1. 4H-SiC (P63mc), V on Si's site, 4H polytype, quasi-cubic (k) Si site, charge +1, no free-carrier scattering, 1e20 defects/cm³, averaged over directions: r2SCAN + T-matrix and Boltzmann transport (remark: this method missed its lab check on dopants that give free carriers) LTC at room temperature with the defect modelled solely by its mass difference ΔM 307 W/m·K